DFT results

At the r2SCAN meta-GGA level, InGa2Sn (Pmmn) shows a unscreened plasma energy of free electrons of 8.89 eV, a least unscreened plasma energy over polarisations of 7.85 eV, a lowest plasmon of 12.80 eV, a plasmonic quality −ε1/ε2 at 633 nm of 1.8, a sunlight absorbed by an opaque piece of 12 % and a daylight through a 10 nm film of 12 %.
At the r2SCAN meta-GGA level, ScTiAl6 (P4/mmm, No. 123) shows a unscreened plasma energy of free electrons of 5.21 eV, a lowest plasmon of 16.10 eV, a sunlight absorbed by an opaque piece of 41 %, a daylight through a 10 nm film of 17 %, a width of hyperbolic range of 0.00 eV and a mean interband ε2 from 800 to 2500 nm of 25.
According to r2SCAN meta-GGA, PdAuSb4 (P2_1/c, No. 14) has a unscreened plasma energy of free electrons of 4.16 eV, a least unscreened plasma energy over polarisations of 4.02 eV, a lowest plasmon of 15.66 eV, a plasmonic quality −ε1/ε2 at 633 nm of 0.00, a sunlight absorbed by an opaque piece of 38 % and a daylight through a 10 nm film of 13 %.
At the r2SCAN meta-GGA level, Ti6MnSe2 (P-62m, No. 189) shows a unscreened plasma energy of free electrons of 2.55 eV, a least unscreened plasma energy over polarisations of 1.84 eV, a lowest plasmon of 10.98 eV, a plasmonic quality −ε1/ε2 at 633 nm of 0.13, a sunlight absorbed by an opaque piece of 41 % and a daylight through a 10 nm film of 22 %.